Computed values

| Formula | Symmetry | Case | Theory | Result |
|---|---|---|---|---|
| VFeSb | P6₃/mmc, hexagonal | under uniaxial strain of +1.5% in the [11̄00] direction | optB86b-vdW | density of states within about 0.2 eV of the Fermi energy 1.425 states/eV per atom |
| BeHgSi₂P₄ | I4̄, tetragonal | - | PET-MAD-S 1.6 (machine-learned potential) | formation energy -0.26 eV atom⁻¹ |